alpha-Al₂O₃ (space group R3̄c), pair made of a C-on-Al substitution and a La-on-Al substitution, charge +1, atom: C with 3 O at 1.29 to 1.30 Å and 1 La at 3.26 Å, part of the defect
functional: PBEsol ΔSCF on r²SCAN geometries
remark: such values missed their lab check; less sure, as charge may have moved towards the hole
ΔEB(C 1s) relative to C_Al (q = +1): -0.13 eV

gaseous NO3, name: the neutral radical of the nitrato ligand
functional: binary-encounter-Bethe (BEB) theory on G0W0 levels//ωB97X-D3(BJ)
remark: not checked against measurements
E(σ_max) for electron-impact ionization: 104 eV

free-standing (001) slab of tetragonal (P42/nmc) Hf₀.₅Zr₀.₅O₂ with 6 cation layers, indexed on a 3.6 × 3.6 × 5.2 Å cell, Hf and Zr in alternate planes, with 2 × (O replaced by 2 F) on each face per 26 Å² cell
functional: PBEsol on r²SCAN+rVV10 geometries
remark: not checked against measurements; the bare film is only metastable; it may have no barrier to the lower form; only metastable
reaction energy relative to the bare film per O replaced by 2 F, consuming HF and releasing H₂O (negative if favorable): -1.746 eV

wurtzite AlN, pair made of a Si-on-Al substitution and the Al vacancy, net spin 2 μB at charge +2 and 3 μB at charge +1, in a metastable form at charge +2
functional: DD-r²SCAN
remark: may be a broken-symmetry spin state; the spin is unsure; the pair isn't bound at some charges
ΔQ (+2/+1): 1.25 amu^½ Å
max. atomic displacement, +2/+1: 0.13 angstrom